Computed values

tetragonal ZrCo4Si2 (P42/mnm) by r2SCAN meta-GGA -> ε2 at 3 eV excluding the intraband (Drude) term 11, ε2 at 5 eV excluding the intraband (Drude) term 8.8
tetragonal Nb4MoRu (P4/mmm) by r2SCAN meta-GGA -> ε2 at 0.5 eV excluding the intraband (Drude) term 90, ε2 at 0.75 eV excluding the intraband (Drude) term 58, ε2 at 1 eV excluding the intraband (Drude) term 48, ε2 at 1.25 eV excluding the intraband (Drude) term 40, ε2 at 1.5 eV excluding the intraband (Drude) term 35, ε2 at 2 eV excluding the intraband (Drude) term 33
tetragonal Ti5FeZn4 (P4/mmm) by r2SCAN meta-GGA -> ε2 at 3 eV excluding the intraband (Drude) term 15, ε2 at 5 eV excluding the intraband (Drude) term 6.5
tetragonal CaGa3Al4 (P4/mmm) by r2SCAN meta-GGA -> ε2 at 3 eV excluding the intraband (Drude) term 25, ε2 at 5 eV excluding the intraband (Drude) term 4.3
monoclinic NiPdZn4 (C2/m) by r2SCAN meta-GGA -> ε2 at 3 eV excluding the intraband (Drude) term 15, ε2 at 5 eV excluding the intraband (Drude) term 7.3
tetragonal Co2AlSi (P4/mmm) by r2SCAN meta-GGA -> ε2 at 3 eV excluding the intraband (Drude) term 14, ε2 at 5 eV excluding the intraband (Drude) term 7.0
orthorhombic SrNi4C2 (Cmmm) by r2SCAN meta-GGA -> ε2 at 3 eV excluding the intraband (Drude) term 11, ε2 at 5 eV excluding the intraband (Drude) term 3.7
LaScCu10 (Pmmm) by r2SCAN meta-GGA -> ε2 at 0.5 eV excluding the intraband (Drude) term 107, ε2 at 0.75 eV excluding the intraband (Drude) term 62, ε2 at 1 eV excluding the intraband (Drude) term 32, ε2 at 1.25 eV excluding the intraband (Drude) term 19, ε2 at 1.5 eV excluding the intraband (Drude) term 12, ε2 at 2 eV excluding the intraband (Drude) term 10